Simulation summary

formula & space group & case & method & remark & result \\
\hline
titanium niobium carbide TiNb$_{2}$C & P6$_{3}$/mmc, #194 & (10$\bar{1}$0)-oriented surface, 5.3 Å film & PBEsol+DMFT & - & largest persistent d-electron local moment in the paramagnet 0.738 μB; largest instantaneous d-shell magnetic moment 1.820 μB; ratio of the quasiparticle effective mass to the band mass 1.355 \\
intermetallic Mn$_{2}$CoSn & F$\bar{4}$3m, #216 & Zn dopant on a Mn site (next to 4 Co and 4 Mn), 1 in 16 & PBEsol+DMFT & - & largest persistent d-electron local moment in the paramagnet 3.184 μB; largest instantaneous d-shell magnetic moment 3.412 μB \\
intermetallic ZrNiBi & F$\bar{4}$3m, #216 & - & PBEsol+DMFT & - & largest persistent d-electron local moment in the paramagnet 0.020 μB; largest instantaneous d-shell magnetic moment 0.966 μB; ratio of the quasiparticle effective mass to the band mass 1.062 \\
Ti$_{4}$CO$_{5}$ & C2/m, #12 & - & PBEsol+DMFT & - & largest persistent d-electron local moment in the paramagnet 0.122 μB; largest instantaneous d-shell magnetic moment 1.390 μB; ratio of the quasiparticle effective mass to the band mass 1.182 \\
gupeiite (Fe$_{3}$Si) & - & - & PBEsol+DMFT & - & largest persistent d-electron local moment in the paramagnet 2.302 μB; largest instantaneous d-shell magnetic moment 2.578 μB \\
TiGeO$_{4}$ & Pmmm, #47 & Cl dopant on an O site (next to 1 Ge and 2 Ti), 1 in 24 & PBEsol+DMFT & - & largest persistent d-electron local moment in the paramagnet 0.600 μB; largest instantaneous d-shell magnetic moment 1.298 μB \\
MnCu3N & Pm-3m & - & PBEsol+DMFT & - & largest persistent d-electron local moment in the paramagnet 3.799 μB; largest instantaneous d-shell magnetic moment 3.843 μB \\
manganese gold sulfide Mn$_{2}$AuS$_{4}$ & Fd$\bar{3}$m, #227 & Cu dopant on an Au site, 1 in 4 & PBEsol+DMFT & - & largest persistent d-electron local moment in the paramagnet 2.636 μB; largest instantaneous d-shell magnetic moment 2.980 μB \\
Ba$_{2}$LaCo$_{2}$TaO$_{8}$ & P4/mmm, #123 & - & PBEsol+DMFT & - & largest persistent d-electron local moment in the paramagnet 2.847 μB; largest instantaneous d-shell magnetic moment 2.884 μB \\
(001)-oriented Nb surface & Cccm, #66 & 4.8 Å film & PBEsol+DMFT & - & largest persistent d-electron local moment in the paramagnet 0.150 μB; largest instantaneous d-shell magnetic moment 1.758 μB; ratio of the quasiparticle effective mass to the band mass 1.133 \\
PtNiO2 & R-3m & (11-20) surface, 5.7 Å film & PBEsol+DMFT & not the ground state & largest persistent d-electron local moment in the paramagnet 1.743 μB; largest instantaneous d-shell magnetic moment 1.838 μB \\
CaV2Ga4 & I4/mmm & (101) surface, 4.0 Å film & PBEsol+DMFT & - & largest persistent d-electron local moment in the paramagnet 0.350 μB; largest instantaneous d-shell magnetic moment 1.851 μB; ratio of the quasiparticle effective mass to the band mass 1.169 \\
intermetallic RuFeIr$_{3}$ & - & (001) film, about 10 Å thick (on the ordered crystal's own axes), with Pt for the outermost Ir & PBEsol+DMFT & - & largest persistent d-electron local moment in the paramagnet 1.194 μB; largest instantaneous d-shell magnetic moment 2.165 μB; ratio of the quasiparticle effective mass to the band mass 1.632 \\
(010)-oriented VWAsP surface & Pmn2$_{1}$, #31 & 11.4 Å film & PBEsol+DMFT & - & largest persistent d-electron local moment in the paramagnet 0.224 μB; largest instantaneous d-shell magnetic moment 1.895 μB; ratio of the quasiparticle effective mass to the band mass 1.144 \\
(010)-oriented double perovskite La$_{2}$CoMnO$_{6}$ surface & P2$_{1}$/c, #14 & 10.8 Å film & PBEsol+DMFT & - & largest persistent d-electron local moment in the paramagnet 2.958 μB; largest instantaneous d-shell magnetic moment 3.150 μB \\
6H-BaFeO3 & P63/mmc & - & PBEsol+DMFT & - & largest persistent d-electron local moment in the paramagnet 4.424 μB; largest instantaneous d-shell magnetic moment 4.488 μB \\
Rb2NiBr4Cl2 & I4/mmm & (101) surface, 17.3 Å film & PBEsol+DMFT & - & largest persistent d-electron local moment in the paramagnet 0.050 μB; largest instantaneous d-shell magnetic moment 1.135 μB \\
intermetallic VReCoPt & P2/m, #10 & - & PBEsol+DMFT & - & largest persistent d-electron local moment in the paramagnet 0.222 μB; largest instantaneous d-shell magnetic moment 1.814 μB; ratio of the quasiparticle effective mass to the band mass 1.234 \\
(010)-oriented CoPTe surface & P2$_{1}$/c, #14 & 5.8 Å film & PBEsol+DMFT & - & largest persistent d-electron local moment in the paramagnet 0.108 μB; largest instantaneous d-shell magnetic moment 1.356 μB \\
L12 Fe3Pt & Pm-3m & Na substituting for Fe, 1 in 24 & PBEsol+DMFT & - & largest persistent d-electron local moment in the paramagnet 2.539 μB; largest instantaneous d-shell magnetic moment 2.784 μB \\
Ba3Fe3Si2NbO14 & P321 & - & PBEsol+DMFT & not the ground state & largest persistent d-electron local moment in the paramagnet 4.679 μB; largest instantaneous d-shell magnetic moment 4.709 μB \\
Ni$_{2}$SiO$_{4}$ & Fd$\bar{3}$m, #227 & N dopant on an O site, 1 in 16 & PBEsol+DMFT & - & largest persistent d-electron local moment in the paramagnet 1.876 μB; largest instantaneous d-shell magnetic moment 1.909 μB \\
intermetallic MgMn$_{2}$Rh$_{3}$ & P4/mmm, #123 & - & PBEsol+DMFT & - & largest persistent d-electron local moment in the paramagnet 3.793 μB; largest instantaneous d-shell magnetic moment 3.927 μB \\
potassium palladium telluride K$_{2}$PdTe$_{2}$ & Immm, #71 & - & PBEsol+DMFT & - & largest persistent d-electron local moment in the paramagnet 0.018 μB; largest instantaneous d-shell magnetic moment 0.705 μB \\
barium rhodium bismuth oxide Ba$_{3}$Rh$_{2}$BiO$_{9}$ & P$\bar{3}$m1, #164 & - & PBEsol+DMFT & - & largest persistent d-electron local moment in the paramagnet 0.697 μB; largest instantaneous d-shell magnetic moment 1.514 μB \\
intermetallic Y$_{3}$Ir$_{2}$NiAl$_{3}$ & P31m, #157 & neutral missing Ir atom, 27-atom cell & PBEsol+DMFT & - & largest persistent d-electron local moment in the paramagnet 0.034 μB; largest instantaneous d-shell magnetic moment 1.002 μB \\
Co2PdNi & I-4m2 & (100) surface, 3.6 Å film & PBEsol+DMFT & - & largest persistent d-electron local moment in the paramagnet 1.849 μB; largest instantaneous d-shell magnetic moment 1.956 μB \\
HfNi7As2 & I4/mmm & (100) surface, 3.7 Å film & PBEsol+DMFT & - & largest persistent d-electron local moment in the paramagnet 0.099 μB; largest instantaneous d-shell magnetic moment 1.020 μB; ratio of the quasiparticle effective mass to the band mass 1.371 \\
Ti2TaNbCo12 & P4/mmm & - & PBEsol+DMFT & - & largest persistent d-electron local moment in the paramagnet 0.265 μB; largest instantaneous d-shell magnetic moment 1.730 μB \\
manganese palladium oxide MnPd$_{2}$O$_{6}$ & P$\bar{3}$1m, #162 & sheet, 2 layers & PBEsol+DMFT & - & largest persistent d-electron local moment in the paramagnet 2.938 μB; largest instantaneous d-shell magnetic moment 3.137 μB \\
(100)-oriented zircon-type HoCrO$_{4}$ surface & - & 10.7 Å film & PBEsol+DMFT & - & largest persistent d-electron local moment in the paramagnet 1.722 μB; largest instantaneous d-shell magnetic moment 2.183 μB \\
iridium cobalt telluride IrCo$_{3}$Te$_{8}$ & C2/m, #12 & sheet, 1 layer & PBEsol+DMFT & - & largest persistent d-electron local moment in the paramagnet 0.109 μB; largest instantaneous d-shell magnetic moment 1.325 μB \\